First-principles data

DFT-PBEsol run on Pd3ScCa2, (101)-oriented film, around 10 Å in thickness, indices relative to the ordered structure's axes, outermost Ca exchanged for Li finished: avg. NN distance rNN = 2.709 Å, z_max − z_min of the atomic positions = 8.194 Å, nearest-neighbour separation between a substitutional atom and the host film = 2.614 Å
r2SCAN+rVV10+SOC run on Pt5Se9Te [Cm, #8], two-dimensional (2D) nanosheet, 2-layer-thick film (remark: doubtful) finished: EA = 4.8 eV
DFT-PBEsol run on Ga2HgSe2, (010)-oriented film, film thickness ca. 9 Å, Miller–Bravais indices {11-20} in the hexagonal parent, S substitution at the outermost Se positions finished: avg. NN distance rNN = 2.476 Å, z_max − z_min of the atomic positions = 7.588 Å, nearest-neighbour separation between a substitutional atom and the host film = 2.171 Å
DFT-HSE06 run on β-Cr2N [P-31m] finished: electronic DOS in a window of about ±0.4 eV centered on the Fermi energy = 0.618 states/eV per atom